r2SCAN+rVV10 gives a sheet of 1T-SnSe2 (P-3m1) (2-layer-thick film) an electron effective mass of 0.31 m_0.
GGA-PBE predicts that ordered Al0.875In0.125P0.75As0.25 (C2) has an electron effective mass of 0.37 m_0.
GGA-PBE predicts that KAgSb2S4 (C2) has an electron effective mass of 0.39 m_0.
r²SCAN predicts that tetradymite (Bi2Te2S) has an electron effective mass of 0.11 m_0.
r²SCAN gives ordered BeCd0.5Zn0.5Te2 (Cm) (remark: doubtful) an electron effective mass of 0.21 m_0.
r²SCAN gives 2H-MoTe2 (P63/mmc) an electron effective mass of 0.49 m_0.
GGA-PBEsol gives In3AlB2P3Sb3 (P31m) an electron effective mass of 0.18 m_0.
r2SCAN+rVV10 predicts that ordered WS1.5Te0.5 (Pmc21) (remark: doubtful) has an electron effective mass of 0.53 m_0.
LDA predicts that Sn3PbI8 (P-3m1) has an electron effective mass of 0.27 m_0.
TPSS predicts that ordered In1.5Al0.5BN3 (P31m) has an electron effective mass of 0.13 m_0.
RPBE predicts that ordered AlTa0.5Nb0.5O4 (Cm) has an electron effective mass of 1.50 m_0.
GGA-PBE gives Ba2MnO3 (C2/c) (remark: not the ground state) an electron effective mass of 1.25 m_0.
GGA-PBE predicts that YAl5N6 (P2/m) has an electron effective mass of 0.44 m_0.
r²SCAN predicts that ScTaN2O (Cmmm) has an electron effective mass of 0.43 m_0.
GGA-PBEsol gives a sheet of MoSeTe (P-3m1) (4-layer-thick film) an electron effective mass of 0.59 m_0.
BLYP predicts that Bi3SbSn4O14 (R-3m) (remark: doubtful) has an electron effective mass of 0.42 m_0.
GGA-PBEsol predicts that YAlO3 (R32) has an electron effective mass of 0.48 m_0.
LDA gives ordered W0.25Mo0.75TeS0.25Se0.75 (Pm) an electron effective mass of 0.86 m_0.
AM05 predicts that K2ReI4Cl2 (I4/mmm) has an electron effective mass of 0.93 m_0.
PBE+D3(BJ) predicts that LiBiCl4 (C2/m) (remark: doubtful) has an electron effective mass of 0.76 m_0.
GGA-PBEsol predicts that ordered GaP0.4As0.6 (Imm2) has an electron effective mass of 0.06 m_0.
GGA-PBE predicts that Cd2Hg2MgZn3Se8 (Cm) has an electron effective mass of 0.05 m_0.
r²SCAN gives NaLi2Cu3Cl6 (P31m) an electron effective mass of 0.37 m_0.
AM05 predicts that a sheet of ZrPI (P3m1) (2-layer-thick film) has an electron effective mass of 0.57 m_0.